Within r2SCAN+U+rVV10, PbMnVCl6 in #163 is found to have a nearest neighbours (V–Cl) of 2.49 Å, a nearest neighbours (Mn–Cl) of 2.53 Å and a nearest neighbours (Pb–Cl) of 2.89 Å.

La6PaO12 in #148 was studied in r2SCAN, where its nearest neighbours (Pa–O) equals 2.19 Å and its nearest neighbours (La–O) equals 2.37 Å.

Within r2SCAN+rVV10, CsSrVSe4 in P21/m is found to have a nearest neighbours (V–Se) of 2.26 Å, a nearest neighbours (Sr–Se) of 3.11 Å and a nearest neighbours (Cs–Se) of 3.58 Å.

VSnSb in #70 was studied in r2SCAN, where its nearest neighbours (V–V) equals 2.72 Å, its nearest neighbours (V–Sn) equals 2.84 Å and its nearest neighbours (V–Sb) equals 2.85 Å.

Cs3Gd(PO4)2 in P21 was studied in r2SCAN, where its nearest neighbours (P–O) equals 1.52 Å, its nearest neighbours (Gd–O) equals 2.23 Å and its nearest neighbours (Cs–O) equals 2.96 Å.

Within r2SCAN, Cr2CAs in #194 is found to have a nearest neighbours (Cr–C) of 2.07 Å and a nearest neighbours (Cr–As) of 2.56 Å.

Sr2MnGaSe5 in #36 was studied in r2SCAN+rVV10, where its nearest neighbours (Ga–Se) equals 2.34 Å, its nearest neighbours (Mn–Se) equals 2.52 Å and its nearest neighbours (Sr–Se) equals 3.05 Å.

LiHg2IO6 in #148 was studied in r2SCAN, where its nearest neighbours (I–O) equals 1.89 Å, its nearest neighbours (Li–O) equals 2.18 Å and its nearest neighbours (Hg–O) equals 2.23 Å.

ZrAg5 in #123 was studied in r2SCAN, where its nearest neighbours (Ag–Ag) equals 2.88 Å and its nearest neighbours (Zr–Zr) equals 2.97 Å.

Within r2SCAN, ordered CuGa0.5Al0.5 in #59 is found to have a nearest neighbours (Cu–Ga) of 2.56 Å and a nearest neighbours (Cu–Al) of 2.58 Å.

Within r2SCAN, NaAc2NbO6 in #14 is found to have a nearest neighbours (Nb–O) of 1.99 Å, a nearest neighbours (Na–O) of 2.32 Å and a nearest neighbours (Ac–O) of 2.48 Å.

Ho3Co2Zn4 in #12 was studied in r2SCAN, where its nearest neighbours (Co–Zn) equals 2.45 Å, its nearest neighbours (Zn–Zn) equals 2.48 Å and its nearest neighbours (Ho–Co) equals 2.93 Å.

Within r2SCAN+rVV10, Rb6HBr3F2 in #12 is found to have a nearest neighbours (Rb–F) of 2.90 Å, a nearest neighbours (Rb–H) of 2.99 Å and a nearest neighbours (Rb–Br) of 3.30 Å.

Within r2SCAN, NbRhGa2 in #123 is found to have a nearest neighbours (Rh–Ga) of 2.58 Å and a nearest neighbours (Nb–Ga) of 2.82 Å.

YScNi2Ga2 in #164 was studied in r2SCAN, where its nearest neighbours (Ni–Ga) equals 2.44 Å, its nearest neighbours (Sc–Ni) equals 2.79 Å and its nearest neighbours (Y–Ga) equals 3.09 Å.

Within r2SCAN, Tl3Mn2CrS6 in #12 is found to have a nearest neighbours (Cr–S) of 2.44 Å, a nearest neighbours (Mn–S) of 2.46 Å and a nearest neighbours (Tl–S) of 3.15 Å.

Tutton salt K2Zn(SeO4)2·6H2O was studied in r2SCAN, where its nearest neighbours (H–O) equals 0.98 Å, its nearest neighbours (Se–O) equals 1.64 Å, its nearest neighbours (Zn–O) equals 2.02 Å and its nearest neighbours (K–O) equals 2.74 Å.

Within r2SCAN+U, Sr7Mn4O12 in #14 is found to have a nearest neighbours (Mn–O) of 1.87 Å and a nearest neighbours (Sr–O) of 2.43 Å.

NaAgHfF6 in #163 was studied in r2SCAN, where its nearest neighbours (Hf–F) equals 2.01 Å, its nearest neighbours (Na–F) equals 2.29 Å and its nearest neighbours (Ag–F) equals 2.48 Å.

Within r2SCAN, DyPtGe2 in Immm is found to have a nearest neighbours (Ge–Ge) of 2.38 Å, a nearest neighbours (Pt–Ge) of 2.48 Å and a nearest neighbours (Dy–Ge) of 2.99 Å.

Rb2U2SnSe6 in #12 was studied in r2SCAN+rVV10, where its nearest neighbours (U–Se) equals 2.84 Å, its nearest neighbours (Sn–Se) equals 3.01 Å and its nearest neighbours (Rb–Se) equals 3.44 Å.

Cs2LaCeS4 in P-3m1 was studied in r2SCAN+rVV10, where its nearest neighbours (Ce–S) equals 2.89 Å, its nearest neighbours (La–S) equals 2.91 Å and its nearest neighbours (Cs–S) equals 3.51 Å.

Pd5Zn3 in Cmmm was studied in r2SCAN, where its nearest neighbours (Pd–Zn) equals 2.53 Å and its nearest neighbours (Pd–Pd) equals 2.67 Å.

La2CuAl in #11 was studied in r2SCAN, where its nearest neighbours (Cu–Al) equals 2.40 Å and its nearest neighbours (La–Cu) equals 2.81 Å.